{"formula": "α-cristobalite SiO2(101) with a single-silanol density of 4.9 nm⁻²", "case": "band of the Si-O stretch of OH bonded to Si (mixed with the motion of the slab's own bonds; the lower in wavenumber of 2 such; 2 modes per cell) at the reacting site before the step O-HfCl3* + O → O-HfOCl2* + Cl (earlier: HfCl4 binds at O-H and loses Cl as HCl), computational cell 1.6 nm² in area", "xc": "PBEsol", "mean internuclear distance r of the bonds taking part in the stretch [Å]": 1.641}